{"compound": "CuCr₃(PO₄)₄", "space_group": "Pm", "method": "r²SCAN+U", "remark": "may be too low, without LO-TO splitting", "maximum phonon frequency [1/cm]": 1157}
{"compound": "ZrS", "space_group": "P4/nmm", "method": "DFT-r2SCAN", "maximum phonon frequency [1/cm]": 335, "DOS-weighted average phonon frequency ωav [1/cm]": 199, "Debye temperature ΘD based on the mean phonon frequency ⟨ω⟩ [K]": 382, "maximum phonon gap [1/cm]": 19, "zero-point energy [meV atom⁻¹]": 37.0, "constant-volume specific heat capacity at 298 K [J/g·K]": 0.370}